{"formula": "K2HOBr", "sg": "P21/m", "case": "(100) surface, 19.0 Å film", "xc": "r2SCAN", "surface energy σ [J m-2]": 0.22}
{"formula": "triclinic RuNi4Ag3", "sg": "P1", "xc": "PET-OMat-S (machine-learned potential)", "V/N [Å³ per atom]": 13.8}